Simulation summary

[PET-OMat-S (machine-learned potential)] trigonal Hg5ZnS2Te4 (space group P3m1, trigonal): formation energy from the elements = -0.19 eV/atom
[LAK] BaRa2In3Si3H3 (space group R3) (remark: doubtful: it includes the strain energy of another functional's geometry): formation energy from the elements = -0.37 eV/atom
[r2SCAN+SOC] hexagonal ZrPo (space group P63/mmc, hexagonal): formation energy from the elements = -0.24 eV/atom
[WC] Ti2CoPd2Si4 (space group P-3m1) (remark: doubtful: it includes the strain energy of another functional's geometry): formation energy from the elements = -0.49 eV/atom
[hybrid DFT (HSE06)] rhombohedral In2BiSe (space group R-3m, rhombohedral): formation energy from the elements = -0.19 eV/atom
[r2SCAN+rVV10] hexagonal YNi2Mg3 (space group P6/mmm, hexagonal) (remark: doubtful: it includes the strain energy of another functional's geometry): formation energy from the elements = -0.09 eV/atom
[rSCAN] monoclinic InCu7O4 (space group C2/m, monoclinic) (remark: doubtful: it includes the strain energy of another functional's geometry): formation energy from the elements = -0.51 eV/atom
[hybrid DFT (HSE06)] hexagonal Ni7Au2 (space group P-62m, hexagonal) (remark: doubtful): formation energy from the elements = 0.01 eV/atom
[DFT-PBEsol] monoclinic Fe2CoPt8 (space group C2/m, monoclinic): formation energy from the elements = -0.15 eV/atom
[MACE-MPA-0 (machine-learned potential)] monoclinic Mo2As2P (space group Cm, monoclinic): formation energy from the elements = -0.31 eV/atom
[DFT (r2SCAN)] SrNiRuGe2 (space group I-4m2): formation energy from the elements = -0.55 eV/atom
[DFT (r2SCAN)] cubic NbInF3 (space group Pm-3m, cubic): formation energy from the elements = -1.85 eV/atom
[DFT (r2SCAN)] TaVCo3Cu (space group R3m) (remark: doubtful: the cells may be in different spin or electronic states, so their differences needn't come from the stated change): formation energy from the elements = 0.10 eV/atom
[DFT-PBEsol] rhombohedral LaPdCuLi (space group R3m, rhombohedral): formation energy from the elements = -0.35 eV/atom
[hybrid DFT (HSE06)] hexagonal Mg3Y3ZnSi2 (space group P-62m, hexagonal) (remark: doubtful: it includes the strain energy of another functional's geometry): formation energy from the elements = -0.57 eV/atom
[r2SCAN+rVV10] V2MoSe4Te2 (space group P3m1): formation energy from the elements = -0.64 eV/atom
[MACE-MPA-0+D3(BJ) (machine-learned potential)] rhombohedral carbon dioxide (space group R-3c, rhombohedral): formation energy from the elements = -1.51 eV/atom
[DFT (r2SCAN)] MnAu6Li (space group C2/m) (remark: doubtful: it includes the strain energy of another functional's geometry): formation energy from the elements = -0.29 eV/atom
[DFT (r2SCAN)] tetragonal ordered NaHgAs0.5P0.5 (space group P-4m2, tetragonal): formation energy from the elements = -0.27 eV/atom
[DFT-PBEsol] Sr4CaTe5 (space group R-3m): formation energy from the elements = -1.71 eV/atom
[hybrid DFT (HSE06)] Ni3AuSn2 (space group P3m1) (remark: doubtful: it includes the strain energy of another functional's geometry): formation energy from the elements = -0.14 eV/atom
[AM05] RuGe (space group Pnma) (remark: doubtful: it includes the strain energy of another functional's geometry): formation energy from the elements = -0.24 eV/atom
[hybrid DFT (HSE06)] BaAgSeF (space group P4/nmm) (remark: doubtful: it includes the strain energy of another functional's geometry): formation energy from the elements = -2.22 eV/atom
[DFT (r2SCAN)] tetragonal Al2Cu (space group I4/mmm, tetragonal): formation energy from the elements = -0.09 eV/atom [observed: Al2Cu (θ, I4/mcm): formation enthalpy = -40.2 kJ/mol]
[PET-MAD-S 1.6 (machine-learned potential)] tetragonal Ir4HgGa3 (space group P4/mmm, tetragonal): formation energy from the elements = -0.16 eV/atom
[DFT-PBEsol] trigonal Al2B6N5P3 (space group P3m1, trigonal): formation energy from the elements = -0.59 eV/atom
[TPSS] TaN (space group P63mc): formation energy from the elements = -0.72 eV/atom [observed: TaN (hexagonal): formation enthalpy = -251 kJ/mol (298 K)]
[MACE-MPA-0 (machine-learned potential)] tetragonal PuPd2Si2 (space group I4/mmm, tetragonal): formation energy from the elements = -0.78 eV/atom
[OFR2] LaOs2Hg2C (space group P4/mmm): formation energy from the elements = 0.08 eV/atom
[DFT (r2SCAN)] monoclinic AgBiTe (space group C2/c, monoclinic): formation energy from the elements = -0.05 eV/atom
[DFT (r2SCAN)] trigonal ordered GaAs0.375Sb0.625 (space group P3m1, trigonal): formation energy from the elements = -0.27 eV/atom
[hybrid DFT (HSE06)] ZrPd2In (space group P4/mmm): formation energy from the elements = -0.78 eV/atom